ordered ZrPtSn₀.₅Si₀.₅ (R3m) by r²SCAN -> E_form -1.14 eV/atom
BaGa3Mg (I4mm) by HSE06 -> E_form -0.37 eV/atom
Se₄Si₃ (Pbam) by PET-MAD-S 1.6 (machine-learned potential) -> E_form -0.08 eV/atom
BErPtRh₂ (P4/mmm) by r²SCAN -> E_form -0.97 eV/atom
Hf2MoIn (P4/mmm) by PBEsol -> E_form -0.24 eV/atom
BaMgPd₂Zn (I4̄m2) by r2SCAN+SOC -> E_form -0.55 eV/atom
AlCaN₃Sr₂ (P4/mmm) by SevenNet-l3i5 (machine-learned potential) -> E_form -0.70 eV/atom
Nb₂WZr (Fm3̄m) by MACE-MPA-0 (machine-learned potential) -> E_form 0.09 eV/atom
ordered Mg₀.₇₅Zn₀.₂₅S₀.₅Se₀.₅ (C2) by PET-OMAD-S (machine-learned potential) -> E_form -1.16 eV/atom
Mg₂O₃SZr (Cm) by PBEsol -> E_form -2.54 eV/atom
HfNi₂Si₃ (P4̄m2) by SevenNet-l3i5 (machine-learned potential) -> E_form -0.54 eV/atom
ordered Sc₀.₅Ga₀.₅N (P4/nmm) by r²SCAN -> E_form -1.18 eV/atom
La₂S₂Te (Immm) by r²SCAN -> E_form -2.29 eV/atom
AlNSiTi (P6₃mc) by PBEsol -> E_form -0.49 eV/atom
YNiNS (R-3m) by r2SCAN+D3(BJ) -> E_form -0.88 eV/atom
C₂Nb₃ (C2/m) by r²SCAN -> E_form -0.68 eV/atom
Hf₂S₂Se₂Te₂Zr (C2/m) by rVV10 -> E_form -1.24 eV/atom
InLa₃S₆ (R3) by SCAN+rVV10 -> E_form -2.02 eV/atom
Pd₂PtZr (P4/mmm) by MACE-MPA-0 (machine-learned potential) -> E_form -0.89 eV/atom
CuNaSe₄SnZn (I4̄) by r²SCAN -> E_form -0.64 eV/atom
Ca₂LaO₆Ru (P1̄) by PBEsol (remark: not the ground state) -> E_form -2.41 eV/atom
Cu₂GaRh (P4/mmm) by SCAN (remark: doubtful: it includes the strain energy of another functional's geometry) -> E_form -0.34 eV/atom
Br₆GeSbTl (P312) by PBEsol -> E_form -0.77 eV/atom
B₄MoZn (Immm) by HSE06 -> E_form -0.02 eV/atom